First-principles data

When a Janus monolayer of NbOClBr (NbOI2-type) with Cl facing up and Br facing down (optimized after seeding polar displacements) is calculated with r2SCAN (remark: not checked against measurements), the unit-cell length along the metal–oxygen chain direction is 3.883 angstrom, the halogen-bridged-axis lattice constant is 6.880 angstrom, the out-of-plane distance Δz between the two surface atomic planes is 4.05 angstrom, the metal dimerization d_long − d_short across the halogen bridges is 0.928 angstrom, the in-plane P_2D is 151 pC/m and the step in the planar-averaged electrostatic potential, upper vacuum minus lower is -0.438 V. When an NbOI2-type monolayer of TaOF2 (relaxed from a polar start) is calculated with LDA (remark: not checked against measurements; it has no polar well), the unit-cell length along the metal–oxygen chain direction is 3.816 angstrom and the halogen-bridged-axis lattice constant is 5.810 angstrom.